Simulation summary

compound  symmetry  functional  remark  total magnetic moment per atom [Bohr magnetons per atom]
Fe2Y2B2C  C2/m, no. 12  DFT (r2SCAN)  -  0.00
LiPt3B  P-62m  DFT (r2SCAN)  -  0.00
AlInAg2Te4  I-4, no. 82  DFT (r2SCAN)  -  0.00
ZnS2O6F2  P-3, no. 147  r2SCAN+rVV10  -  0.00
CuCo4Ti3  P4/mmm, no. 123  DFT (r2SCAN)  the magnetic order is undecided  0.20
Al10Ge2O19  Cmc21, no. 36  DFT (r2SCAN)  -  0.00
TaTiKO5  Pnma, no. 62  DFT-PBEsol  -  0.00
ZnSnAsP  I212121  hybrid DFT (HSE06)  -  0.00
Ag2Ba2Te3  R-3m, no. 166  r2SCAN+rVV10  -  0.00
Ni5B2  C2/c, no. 15  DFT (r2SCAN)  -  0.00
SnRbS4  P21/c, no. 14  r2SCAN+rVV10  -  0.00
ε-tantalum(III) nitride  P-62m, no. 189  r2SCAN+rVV10  -  0.00
NaGe3Te4  Cmmm, no. 65  r2SCAN+rVV10  -  0.00
Au2BaAs4  Fddd, no. 70  DFT (r2SCAN)  -  0.00
Tl2Se5  C2/m, no. 12  r2SCAN+rVV10  -  0.00
Ni2Ir  Immm  r2SCAN+rVV10  -  0.80